| Crystal | Case | Functional | Remark | Result |
|---|---|---|---|---|
| hcp-Ti (31-43) twin GB | - | r2SCAN + Landauer transport | this method missed its lab check; may depend on the cell's size; its magnetic state is unsure | RA_↑ 6.43 fΩ m²; spin-down areal resistance 6.43 fΩ m² |
| 4H-SiC(0001) surface with one OH group bonded to each topmost Si | reaction Mo(CO)6 → Mo(CO)5* + CO, 0.98 nm² surface unit cell, gas-phase pressure of 10 Pa | transition-state theory on ωB97M-V//r2SCAN+rVV10 | r2SCAN+rVV10 missed its lab check on sticking probabilities; on the hexagonally stacked one of this polytype's two terraces | log₁₀ of the net reaction rate per surface site (s⁻¹) at 150 °C, side reactions ignored -11.2; log₁₀ of the net reaction rate per surface site (s⁻¹) at 250 °C, side reactions ignored -9.0; log₁₀ of the net reaction rate per surface site (s⁻¹) at 350 °C, side reactions ignored -7.5; log₁₀ of the net reaction rate per surface site (s⁻¹) at 450 °C, side reactions ignored -6.3 |
| the gas-phase protolysis Ni(CH2CHCH2)Cp + HI → Ni(CH2CHCH2)I + CpH | - | ωB97X-D3(BJ) | - | S(products) − S(reactants) at 298 K and 1 bar 43.2 J/(mol K); ZPE contribution to the enthalpy of reaction 10.5 kJ/mol |
| polar o-Hf0.5Zr0.5O2 with 6.25% of the cations replaced by Ho and 1.56% of the O sites left vacant as compensation | 0 GPa, Hf15Zr15Ho2O63 quasirandom supercell, single configuration | DFT (r2SCAN) | not checked against measurements | B_H 208 GPa; modulus of rigidity (Hill average) 103 GPa |
| a Si vacancy near the interface of Si4O5N2 on Si(001) | 1.8 Å into the Si from interface 2, at a site bonded to 4 Si | hybrid DFT (HSE06) | one site in one model | net spin magnetic moment in charge state -2 0.00 Bohr magnetons; minimum silicon–silicon separation across the vacancy in the -2 charge state 3.33 angstrom |
| gas-phase dissociative electron attachment e⁻ + WF5(NHMe) → WF4(NHMe) + F⁻ | - | B2GP-PLYP-D3(BJ)//ωB97X-D3(BJ) | not checked against measurements | thermodynamic threshold energy at 0 K 1.11 eV |
| pristine (001) facet of monoclinic-phase WO3 | ordered monolayer of the thiol C12H10S (R-SH → RS* + H*, R = biphenyl-4-yl, H* on a surface anion), Γ = 1.84 molecules nm⁻², 1/cell | BEEF-vdW on rev-vdW-DF2 geometries | this kind of calculation missed its lab check; such changes were mostly too negative; protons moved, so the layer isn't quite the equation's product | Φ_coated − Φ_uncoated (step in E_vac at zero band bending) -1.22 eV |
| pair of neutral Mn and Fe atoms in vacuum | lowest electronic state found, unrestricted calculation | scalar-relativistic r2SCAN | - | ⟨S**2⟩ at r = 1.8 Å 5.41; ⟨S**2⟩ at r = 2 Å 24.89; ⟨S**2⟩ at r = 2.2 Å 24.93 |
| gaseous Ir(EtCp)(C2H4) | name: (ethylcyclopentadienyl)(ethylene)iridium | ωB97X-D3(BJ) | - | net atomic charge of iridium in the Hirshfeld scheme 0.14 e; Hirshfeld charge of the ethylcyclopentadienyl group 0.06 e; Hirshfeld charge on the C2H4 ligand -0.20 e |
| C in place of one Ta atom in the top plane of the Ta(110) surface | C relaxes off the site | rev-vdW-DF2 | - | vertical position of C above the clean surface's outermost atoms -0.78 angstrom; Δr(C) relative to the lattice site 1.27 angstrom; distance from the carbon atom to its nearest tantalum neighbor 2.12 angstrom; Bader charge of the carbon atom -1.60 e; maximum atomic displacement d_max in the host 0.26 angstrom |
| gaseous ZrCp | name: (cyclopentadienyl)zirconium | B2GP-PLYP-D3(BJ)//ωB97X-D3(BJ) | not checked against measurements; a ground state's spin is unsure | ionization energy without geometry relaxation 5.32 eV; adiabatic ionisation energy 5.32 eV; vertical electron affinity (VEA) 0.64 eV; electron affinity E(optimized neutral) − E(optimized anion) 0.67 eV |
| unsupported (011) nanosheet comprising 8 cationic layers of orthorhombic Pca21-HfO2 | polar c axis, coverage of 1 HF per 37 Å² on each face | LDA on r2SCAN+rVV10 geometries | not checked against measurements; includes the effect of the field from its faces' net charge; it may have no barrier to the lower form; rough, as the bare film leaves this phase; only metastable | reaction energy per HF taken up by the bare film (negative if exothermic) -1.870 eV |
| gaseous Cu(C2H4)⁺ | singlet, cation of: (ethylene)copper | ωB97X-D3(BJ) | - | E_ZPE 1.460 eV; lowest harmonic wavenumber ν̃_min 272 cm-1; harmonic wavenumber of the highest-frequency mode 3250 cm-1 |
| amorphous oxide of In and Zn in the atomic ratio 1:1 | O atom (bonded to 2 In and 3 Zn; 3.37 Å from the defect) at an O vacancy holding two H (charge +2; as one H on metal and a hydroxyl; the missing O was bonded to 2 In and 1 Zn; nearest metals Zn at 1.9 Å, In at 2.0 Å, In at 2.3 Å, In at 3.2 Å and In at 3.4 Å) | DFT (r2SCAN) | not checked against measurements; a learned potential made the glass; without the cell's charged background, about 0.2 eV higher per unit of positive charge; with the core hole its sign may differ | O 1s binding energy shift in the initial-state approximation, relative to the O mean in the pristine film 0.01 eV; initial-state contribution to the O 1s binding energy shift, referenced to the same atom with no defect present -0.03 eV |
| amorphous oxide of In and Ga in the atomic ratio 3:1 | Ga atom (bonded to 6 O; to 5 O without the defect; 3.95 Å from the defect) at an O vacancy holding one H (charge -1; as H on metal; the missing O was bonded to 3 In and 1 Ga; nearest metals Ga at 1.3 Å, In at 1.7 Å, In at 2.6 Å, In at 2.6 Å and In at 3.7 Å) | DFT (r2SCAN) | such values missed their lab check; a learned potential made the glass; metals trap two of the electrons, and in HSE06 such forms are almost never as stable as charge +1 | ⁷¹Ga quadrupolar coupling constant C_Q -4.5 MHz; quadrupole asymmetry parameter η 0.36 |
| gas-phase dissociative electron attachment e⁻ + MoCpBr → MoBr + Cp⁻ | - | PBE0-D3(BJ)//ωB97X-D3(BJ) | not checked against measurements | thermodynamic threshold energy at 0 K 1.95 eV |